At the scalar-relativistic ωB97M-V level, an isolated system of one neutral chromium atom and one neutral bismuth atom (spin treatment: unrestricted, state: lowest found) (remark: unlike r2SCAN's) shows a number of excess majority-spin electrons at a distance of 1.5 Å of 3 and a number of excess majority-spin electrons at a distance of 1.6 Å of 3. According to scalar-relativistic LDA, an isolated system of one neutral gallium atom and one neutral strontium atom (spin treatment: unrestricted, state: lowest found) (remark: unlike r2SCAN's) has a number of excess majority-spin electrons at a distance of 0.8 Å of 1. According to scalar-relativistic MP2, an isolated system of one neutral yttrium atom and one neutral bismuth atom (spin treatment: unrestricted, state: lowest found) (remark: unlike r2SCAN's) has a number of excess majority-spin electrons at a distance of 1.5 Å of 0.00 and a number of excess majority-spin electrons at a distance of 1.6 Å of 0.00. At the scalar-relativistic r2SCAN level, an isolated system of one neutral barium atom and one neutral lead atom (spin treatment: unrestricted, state: lowest found) shows a number of excess majority-spin electrons at a distance of 1.8 Å of 0.00, a number of excess majority-spin electrons at a distance of 2 Å of 0.00, a number of excess majority-spin electrons at a distance of 2.2 Å of 0.00, a number of excess majority-spin electrons at a distance of 2.4 Å of 0.00, a number of excess majority-spin electrons at a distance of 2.6 Å of 2 and a number of excess majority-spin electrons at a distance of 2.8 Å of 2.